First-principles data

formula; case; method; remark; ¹⁷O quadrupolar coupling constant C_Q [MHz]
InGaZnO4 quenched into the amorphous state at 3 K ps⁻¹; "O atom (bonded to 3 In and 1 Zn; to 4 In without the defect; 3.20 Å from the defect) at an O vacancy (charge +2; the missing O was bonded to 1 In, 1 Ga and 2 Zn; nearest metals Zn at 2.2 Å, In at 2.5 Å, Ga at 2.7 Å, Zn at 3.0 Å and In at 3.5 Å)"; HSE06 on r2SCAN geometries; "such values missed their lab check; a learned potential made the glass; includes a lasting rearrangement of the glass; the sign means little, as η is near 1"; -2.54